First-principles data

Formula, Symmetry, Theory, Remark, Result, experiment
Ca16AlMo15O48 (calcium aluminum molybdenum oxide), "P-1, triclinic", r²SCAN+U, the magnetic order is undecided, total magnetic moment per atom 0.0 μ_B/atom, -
intermetallic CaMgCu4 (311) surface, "F-43m, cubic", r2SCAN, -, surface energy 1.1 J m-2, -
MgO, Fm-3m, HSE06, -, "computed smallest direct band-gap energy E_g,dir 6.61 eV", "band gap = 7.5 eV (rocksalt, direct)"
CeB2C, R-3m, r2SCAN, -, elongation ratio of the Wulff shape 1; degree of flatness of the equilibrium particle shape 1.23; relative area of the most exposed facet family in the Wulff construction 46 %; mean surface energy of the equilibrium morphology 1.66 J m-2; formation energy of a 5-nanometer particle -0.439 eV per atom; equilibrium morphology sphericity 0.92, -